First-principles data

Q: What does GGA-PBEsol give for a neutral Hf vacancy in Heusler Co2GaHf (32-atom host supercell) (remark: doubtful)?
A: The density of states within about 0.4 eV of the Fermi level is 0.700 states/eV per atom, the spin polarisation near the Fermi level is 14.75 %, the net spin moment of the cell is 3.486 μB and the largest spin moment on one atom is 0.284 μB.

Task: estimate the PBE0 result for a neutral Te vacancy (site 6 of 7) in monoclinic Ge2Sb4SeTe7 [Pm] (28-atom host supercell) (remark: doubtful).
Answer: calculated widest gap near the Fermi level 0.487 eV and calculated gap between filled and empty levels 0.487 eV

Q: What does HSE give for the (11-20) hexagonal AsHf2P surface [P6_3/mmc] (3.7 Å thick film)?
A: The work function is 4.6 eV.

Q: What does GGA-PBEsol give for cubic F6MnTi [Fm-3m] (remark: without LO-TO splitting)?
A: The highest zone-center phonon frequency is 616 cm-1.